formula, space group, system, method, remark, result
"unsupported thin film of zincblende GaN (F-43m) cut parallel to (110), 10 cation layers thick", -, "indexed on a 4.5 × 4.5 × 4.5 Å cell, 2×2 cell, with 6 H2O taken up on each face per 57 Å² cell", r²SCAN+rVV10, not checked against measurements, cation Bader charge averaged over cation layer 1 on both sides (layer 1 = outermost) 1.78 e; cation Bader charge averaged over cation layer 2 on both sides (layer 1 = outermost) 1.65 e; cation Bader charge averaged over cation layer 3 on both sides (layer 1 = outermost) 1.61 e; cation Bader charge averaged over cation layer 4 on both sides (layer 1 = outermost) 1.61 e; cation Bader charge averaged over cation layer 5 on both sides (layer 1 = outermost) 1.61 e
InGaZnO4, P2/m, "N on O's site next to Sn on In's site, with its cations ordered, on the In site with 6 O neighbours at a mean 2.19 Å and the O site with 3 In + 1 Zn neighbours at a mean 2.12 Å, net spin 2 μB at charge +2 and 1 μB at charge +1, in a metastable form at charge +1", HISS, one charge is never the lowest (negative U); the pair isn't bound at some charges; this method missed its lab check, charge-state transition level (+/2+) referenced to the VBM 0.95 eV; charge-state transition level (+/2+) under the CBM 3.09 eV
CH2CH2OH on Mo(110) in the presence of preadsorbed EtCp (2.3 ligands/nm²), -, 1.75 nm² cell, rev-vdW-DF2, -, net QTAIM charge on the adsorbate -0.56 e; adsorption-induced work function change -0.03 eV; maximum harmonic vibrational wavenumber of the adsorbate 3371 cm^-1
α-cristobalite SiO2(101) surface with 4.9 single silanol groups/nm², -, "reaction O-H* + Ta(OEt)5 → O-Ta(OEt)4* + EtOH (first ligand exchange), 1.63 nm² cell", r²SCAN+rVV10, -, "position of the slab's highest filled level on the vacuum scale following the reaction and release of any volatile product -6.61 eV; E_LUMO − E_vac of the slab after reaction, with any gaseous byproduct removed -1.47 eV; Δμz per cell (z outward, surface after the step minus surface before, any gaseous product removed) 0.70 e Å"
a shorted capacitor of polar (Pca21) HfO2 (001) between Ti-ended TiN(111) electrodes, -, "8 cation planes thick, rock-salt TiN strained to fit the film, abrupt single-domain model, polarization counted from cubic fluorite, with 1 O removed for each outermost cation at its top interface, polarized toward the top interface", RPBE on r²SCAN+rVV10 geometries, not checked against measurements; electrons in the film probably pin an interface's barrier, change in electron barrier height at the top interface relative to the stoichiometric interface -0.87 eV
Sb_1 on clean GaAs(110), -, -, rev-vdW-DF2, the same calculation in r2SCAN+rVV10 missed its lab check on barriers, hopping barrier along the easiest diffusion direction 0.334 eV; adatom migration barrier for hopping in the second most favorable direction 1.210 eV
HF adsorbed on Ru/Si-terminated CsCl-type RuSi(110) precovered with 14.4 F per nm², -, 0.97 nm² cell, optB88-vdW//rev-vdW-DF2, the same calculation in rev-vdW-DF2 missed its lab check on clean surfaces; the surface itself rearranges; the layer rearranges into a lower form than its reference; an adsorbed state may be short-lived; the layer has a lower arrangement that the search missed; the search may have missed a lower arrangement of the layer; may include a further rebuilding of the surface; the layer is metastable, "surface binding energy of the adsorbate, Eb (negative if bound) -0.34 eV"
parallel bilayer of MoSi2N4 sliding from AbBcBbA BcCaCcB to AbBcBbA CaAbAaC stacking, -, "at +4% biaxial strain, sites lettered from the bottom, anions in capitals", rev-vdW-DF2, not checked against measurements, shear DW energy (FK model) 1.650 eV/nm; line energy of a tensile domain wall in the Frenkel-Kontorova model 2.633 eV/nm; Frenkel–Kontorova soliton width for a tensile wall 9.89 nm
near-interface hydrogen interstitial in HfO2/SiO2/strained Si0.75Ge0.25(001) (lattice-matched in plane to Si), -, "0.3 Å into the amorphous SiO2 from interface 4, the lower (001) face of Si0.75Ge0.25 against SiO2, bonded to 1 O at charge +1, bonded to 1 Si at charge -1", DFT-HSE06, one site in one model; one charge is only metastable; its rebonding leaves an atom further out short of a bond; not converged with the cell's size; its depth differs with its charge; this method missed its lab check; includes rebonding, "ε_vert(0→-1) − E_VBM(Si0.75Ge0.25) 0.96 eV; E(q = -1, geometry of q = 0) − E(q = -1, relaxed geometry) 1.63 eV; offset ΔQ of the potential energy minima in the configuration coordinate diagram, 0/-1 22.3 amu^½ Å"
"intermediate in NH3-assisted hydrolysis of the Si-Ge bond of Si(GeH3)2(OH)-GeH3, a SiGe cluster model, in aqueous solution", -, "3 further explicit waters, etchant at 1 mol/L, direct path with no adduct; at this point: with the bond broken and a new group on the center", B3LYP-D4/C-PCM, -, d(Si–Ge) for the bond to the leaving group 4.232 angstrom
Ru, P6_3/mmc, "ordered alloy with Nb on 1 of 16 Ru sites, neutral Ru15Nb cell of symmetry P-6m2, in tension along [0001], other stresses relaxed", DFT-r2SCAN, -, "d(Ru–Ru) (most elongated Ru–Ru bond, tensile strain ε = 10%) 2.860 angstrom; d(Ru–Ru) (most elongated Ru–Ru bond, tensile strain ε = 11.1%) 2.936 angstrom; d(Ru–Ru) (most elongated Ru–Ru bond, tensile strain ε = 12.5%) 3.018 angstrom; d(Ru–Ru) (most elongated Ru–Ru bond, tensile strain ε = 15%) 3.137 angstrom"
Al1 As1, -, "ruthenium interstitial (Ru_i), in the lowest form on its migration path", DFT-HSE06, not checked against measurements, V_rel (q = 0) 5.5 Å³
clean 2×1-reconstructed Si(001) surface, -, "band of the Sn-H stretch of SnH bonded to three Si (one mode per cell) at the reacting site after the step AsH3(g) → AsH2* + H* (at the two atoms of one dimer (bare Si and bare Sn)), 2.4 nm² cell", DFT-PBEsol, the product may have lower forms, average length of the bonds undergoing the stretching vibration 1.721 angstrom
CH3OH* → CH3O* + H* on Rh(211) already carrying 5.6 × 10¹⁴ Cl adatoms/cm², -, 1.07 nm² cell, harmonic transition-state theory on optB88-vdW//rev-vdW-DF2, the same calculation in rev-vdW-DF2 missed its lab check on clean surfaces' barriers, "log10 k_fwd (s⁻¹) at 200 °C 4.3; log10 k_fwd (s⁻¹) at 300 °C 5.8; log10 k_fwd (s⁻¹) at 400 °C 6.8; log₁₀(k_−1/s⁻¹), reverse step, per site with θ = 1 for each reacting adsorbate, T = 300 °C 8.5"
amorphous In-Ga-Zn-O (In:Ga:Zn = 1:1:4), -, "Zn atom (bonded to 4 O; 3.70 Å from the defect) at an O vacancy holding one H (charge +1; as H on metal; the missing O was bonded to 1 Ga and 2 Zn; nearest metals Ga at 1.8 Å, Zn at 2.1 Å, Zn at 2.8 Å, Zn at 3.2 Å and Zn at 3.3 Å)", DFT-r2SCAN, "not checked against measurements; a learned potential made the glass; without the cell's charged background, about 0.2 eV higher per unit of positive charge; with the core hole its sign may differ", "Zn 1s binding energy shift in the initial-state approximation, relative to the Zn mean in the pristine film 0.03 eV; ΔEB(Zn 1s, initial state) with respect to the same site in the defect-free cell 0.03 eV"
orthorhombic Hf1 Si2(100) surface, Cmcm, "C49 structure, axes c < a < b, 16.5 Å slab, relaxed in the 1×1 cell, a cut that shares one atomic plane's atoms between the two sides, with 1 Hf and 1 Si per cell outermost on one side and 1 Hf and 3 Si per cell on the other, on the side cut with 1 Hf and 3 Si per cell outermost, for the Si atom 2.49 Å below the outermost atom", DFT-r2SCAN, r2SCAN probably overstates the clean faces' magnetism, outward displacement from the ideal bulk position 0.23 angstrom; in-plane displacement from the bulk position 0.10 angstrom; net Bader charge -0.44 e; minimum Si-Si distance 2.362 angstrom; atomic moment μat 0.00 Bohr magnetons
otherwise clean (10-10)-oriented InN surface, -, "reaction Al(CH3)2* + H* → AlCH3* + CH4(g) (elimination from an adsorbed fragment; the group's CH3 leaves with the other site's H) at two bonded surface atoms (In-H and N-Al(CH3)2), 1.61 nm² cell", HSE06-D3(BJ)//r²SCAN+rVV10, not checked against measurements; its electronic state is in doubt; the initial surface has a lower form; the surface rearranged as it relaxed, "ΔE_rxn (adsorbed products, before desorption) 0.01 eV"
cubic BAs, F-43m, "Ca migration by the interstitial mechanism, path: the lowest for long-range travel, charge +2", DFT-r2SCAN, not checked against measurements, "Em 2.31 eV; volume of migration, defined as +∂Em/∂p 3.1 Å³; strain derivative of the migration barrier for biaxial strain in the (001) plane (tensile positive) -42 meV/%; min. dE_m/dε over orientations (uniaxial stress ∥ [110], tensile ε > 0) -120 meV/%; largest (most positive) strain coefficient of the migration energy among orientations, under uniaxial tension along [110] 79 meV/%"
In1 P1, F-43m, "ordered alloy with N on 1 of 8 P sites, neutral In8P7N cell of symmetry F-43m, in tension along [111], other stresses relaxed", RPBE, "not checked against measurements; the structure may change to another form before the highest stress; the functionals may not fail in the same way; earlier instabilities weren't tested; the guest probably rearranges at a first, lower peak", "ideal tensile strength (a later, higher peak of the true stress) 7.30 GPa"
dissociation of adsorbed CH2NH into adsorbed CH2N and H on the Al/Ru-terminated RuAl(110) surface, -, -, r²SCAN+rVV10//rev-vdW-DF2, the same calculation in rev-vdW-DF2 missed its lab check; the slab's lower magnetic state isn't used, activation barrier relative to the adsorbed reactant 0.71 eV; transition-state energy referenced to the vapor-phase reactant -1.48 eV
hexagonal Pd2 Si1, P-62m, "vacancy-mediated migration of cobalt, on Pd's site, paired with a vacancy of Pd", optB86b-vdW on r²SCAN geometries, not checked against measurements, impurity–vacancy binding energy (positive if attractive) 0.16 eV
reaction Co(acac)3* → Co(CH3C(O)CHC(CH2)O)(acac)2* + H* on Si-terminated CoSi2(111) precovered with 6.1 H per nm², -, "1.49 nm² cell, acac: acetylacetonate", harmonic transition-state theory on rev-vdW-DF2, "this method missed its lab check on clean surfaces' barriers; any barrier to entering the layer is left out; may be too fast, as any rise to the separated fragments isn't counted", decadic logarithm of the reactive sticking coefficient at 300 °C in the absence of blocking by the layer -7.4
2H-WSe2 (P63/mmc) with 6.25% of the Se atoms replaced by Br (2.0×10²¹ cm⁻³), -, "bulk layered crystal, periodic array of neutral dopants, at the undoped r2SCAN+rVV10 lattice, no spin-orbit coupling", r²SCAN on r²SCAN+rVV10 geometries, "not checked against measurements; the band is ill-defined at some k-points; the mass is rough, as the band is strongly mixed", "Fermi-surface band velocity as a fraction of the undoped band's, corrected for folding by the dopant superlattice 0.84"
uncovered (111) face of platinum, -, "surface Pt atom (bonded to H and 9 Pt; level with the adsorbate-free surface's top heavy atom; one of 4 alike) beside reacted SiH2Cl2 (split into Cl2Si (on Pt) and 2 × H (on Pt)), coverage 0.94 per nm²", r²SCAN ΔSCF on r²SCAN+rVV10 geometries, "its lab check passed, but had no case like this; other products may be lower", "EB(Pt 4f7/2) (EF = 0, calibrated to one experimental line) 70.88 eV; ΔBE(Pt 4f7/2) vs. the substrate peak -0.18 eV; Pt 4f7/2 core-level shift excluding final-state screening, relative to the same line of the substrate -0.39 eV; final-state term of ΔEB(Pt 4f7/2) relative to the substrate peak 0.21 eV"